When HfCl$_4$ adsorbate on non-crystalline Al$_2$O$_3$ with an areal density of 7.2 OH groups per nm² (coverage 0.90 × 10¹⁴ cm⁻², molecular state) is calculated with RPA+rSE@PBEsol//r2SCAN+rVV10 (remark: not checked against measurements; one small patch, and a learned potential made the glass; the surface is metastable, as it has a lower form; a bond of the surface opens), the adsorption energy E$_{ads}$ (negative = exothermic) is -2.69 eV.
When hexafluoroacetylacetone (enol) adsorbed on amorphous SiO2 with 4.1 Si-CH3 per nm² (coverage 0.69 × 10¹⁴ cm⁻², molecular state) is calculated with ωB97M-V//r2SCAN+rVV10 (remark: not checked against measurements; one small patch, and a learned potential made the glass; at best metastable, as a reacted form is lower in r2SCAN+rVV10), the adsorption energy E$_{ads}$ (negative = exothermic) is -0.78 eV.
When SiH(NMe2)3 adsorbed on chlorinated monoclinic HfO2(-111), with 2.3 terminal Cl and 6.9 bridging Cl per nm² (coverage 0.76 per nm², intact) is calculated with RPBE-D3//r2SCAN+rVV10 (remark: not checked against measurements), the adsorption energy E$_{ads}$ (negative = exothermic) is -0.64 eV.
We ran r2SCAN+rVV10//rev-vdW-DF2 on MoOBr adsorbed on the Mo (321) facet (remark: the same calculation in rev-vdW-DF2 missed its lab check; some starts fell apart, so it may be short-lived) and found that its E$_{ads}$ (negative if bound) is -7.17 eV and its ΔE$_{form}$ (ref. Mo(s), HBr(g), H$_2$O(g), H$_2$(g)) is -3.97 eV.
We ran RPBE//rev-vdW-DF2 on F adatom on Ru(0001) already carrying 5.9 N atoms/nm² (surface cell area 1.02 nm²) (remark: the same calculation in rev-vdW-DF2 missed its lab check on clean surfaces) and found that its E$_{ads}$ (negative if bound) is -3.50 eV and its change in adsorbate binding energy from the clean surface (positive = weakened, negative = strengthened) is 0.24 eV.
When WF6 adsorbed on fluorinated bixbyite Y2O3(111), with 3.1 bridging F per nm² (coverage 0.52 per nm², intact) is calculated with ωB97M-V//r2SCAN+rVV10 (remark: not checked against measurements), the adsorption energy E$_{ads}$ (negative = exothermic) is -2.83 eV.
We ran rev-vdW-DF2//r2SCAN+rVV10 on atomic F adsorbed on fluorinated rutile TiO2(110), with 5.2 terminal F and 5.2 bridging F per nm² (adsorbate surface density 0.87 × 10¹⁸ m⁻²) (remark: not checked against measurements; depends on the slab's thickness; the surface is metastable, as it has a lower form; a bond of the surface opens) and found that its adsorption energy E$_{ads}$ (negative = exothermic) is -2.27 eV and its binding energy relative to ½ F$_2$ (negative = more stable than ½ F$_2$) is -1.09 eV.
When atomic O adsorbed on β-Si3N4(0001) with 6.0 F and 6.0 NH per nm² (coverage 0.67 per nm²) is calculated with rev-vdW-DF2//r2SCAN+rVV10 (remark: not checked against measurements; a bond of the surface opens), the adsorption energy E$_{ads}$ (negative = exothermic) is -2.75 eV and the binding energy relative to ½ O$_2$ (negative = more stable than ½ O$_2$) is 0.34 eV.
We ran optB88-vdW//rev-vdW-DF2 on CH3CH(CH3)NC(CH3)NC(CH3)CH3 adsorbed on Cu(111) (remark: the same calculation in rev-vdW-DF2 missed its lab check) and found that its E$_{ads}$ (negative if bound) is -1.11 eV and its reaction energy to form it from the gases CH$_4$, NH$_3$ and H$_2$ is 6.67 eV.
When CH3Br adsorbed on Al-terminated Al3Ti(110) is calculated with r2SCAN+rVV10//rev-vdW-DF2 (remark: the same calculation in rev-vdW-DF2 missed its lab check), the E$_{ads}$ (negative if bound) is -0.38 eV and the reaction energy to form it from the gases CH$_4$, HBr and H$_2$ is 0.47 eV.
We ran optB88-vdW//rev-vdW-DF2 on BH$_2$OC(CH$_3$)(CHC(CH$_3$)(O)) adsorbed on the Pt(111) surface (remark: the same calculation in rev-vdW-DF2 missed its lab check) and found that its E$_{ads}$ (negative if bound) is -0.51 eV and its ΔE$_{form}$ (ref. BH$_3$(g), H$_2$O(g), CH$_4$(g), H$_2$(g)) is 2.97 eV.
We ran HSE06-D3//r2SCAN+rVV10 on GeCl4 adsorbed on bare Si(100), with buckled dimers (p(2×2)) (coverage 0.85 per nm², intact) (remark: the same calculation in r2SCAN+rVV10 missed its lab check; at best metastable, as a reacted form is lower in r2SCAN+rVV10) and found that its adsorption energy E$_{ads}$ (negative = exothermic) is -0.65 eV.
We ran RPBE-D3//r2SCAN+rVV10 on NH$_2$ on Ge(100)-(2×1) with each dimer atom capped by a single Cl (coverage 0.78 × 10¹⁴ cm⁻², molecular state) (remark: not checked against measurements; at best metastable, as a reacted form is lower in r2SCAN+rVV10; a bond of the surface opens) and found that its adsorption energy E$_{ads}$ (negative = exothermic) is -1.47 eV.
When Hf(NMe2)4 adsorbed on bare monoclinic ZrO2(-111) (coverage 0.75 × 10¹⁴ cm⁻², molecular state) is calculated with RPA+rSE@PBEsol//r2SCAN+rVV10 (remark: not checked against measurements), the adsorption energy E$_{ads}$ (negative = exothermic) is -3.91 eV.
We ran vdW-DF2 on HCl on H-covered Co(0001) (θ_H = 1 ML, fcc hollows) (coverage 1.19 × 10¹⁴ cm⁻², molecular state) (remark: not checked against measurements) and found that its adsorption energy E$_{ads}$ (negative = exothermic) is -0.15 eV.
We ran RPA@PBEsol//r2SCAN+rVV10 on HfCl$_4$ on the bare dimer-reconstructed (100) surface of diamond, (2×1) with symmetric dimers (coverage 0.99 × 10¹⁴ cm⁻², molecular state) (remark: not checked against measurements) and found that its adsorption energy E$_{ads}$ (negative = exothermic) is -1.28 eV.
When SiMe2(NMe2)2 adsorbed on TiN(111), with a full layer of NH in the places of the next N (coverage 1.08 × 10¹⁴ cm⁻², molecular state) is calculated with vdW-DF2 (remark: not checked against measurements; an idealized termination), the adsorption energy E$_{ads}$ (negative = exothermic) is -0.59 eV.
We ran vdW-DF2 on MgCp2 adsorbed on bare Ir(111) (coverage 0.98 × 10¹⁴ cm⁻², molecular state) (remark: the same calculation in r2SCAN+rVV10 missed its lab check; partly dissociated, with a bond stretched by over 18%) and found that its adsorption energy E$_{ads}$ (negative = exothermic) is -1.02 eV.
When CH$_3$F adsorbed on tetragonal MoSi$_2$(110) with mixed Mo/Si termination is calculated with optB88-vdW//rev-vdW-DF2 (remark: the same calculation in rev-vdW-DF2 missed its lab check), the E$_{ads}$ (negative if bound) is -0.46 eV and the reaction energy to form it from the gases CH$_4$, HF and H$_2$ is 0.61 eV.
We ran RPBE-D3//r2SCAN+rVV10 on NH3 adsorbed on GaAs(100)-(2×2), ending in As-S pairs (coverage 0.78 × 10¹⁴ cm⁻², molecular state) (remark: not checked against measurements) and found that its adsorption energy E$_{ads}$ (negative = exothermic) is -0.42 eV.
We ran r2SCAN+rVV10 on PH$_3$ adsorbate on a clean NiSi(010) substrate, space group Pnma (No. 62, standard setting), b shortest (coverage 0.89 × 10¹⁴ cm⁻², molecular state) (remark: not checked against measurements; the thin slab distorts; the surface is metastable, as it has a lower form; at best metastable, as a reacted form is lower in r2SCAN+rVV10) and found that its adsorption energy E$_{ads}$ (negative = exothermic) is -1.28 eV.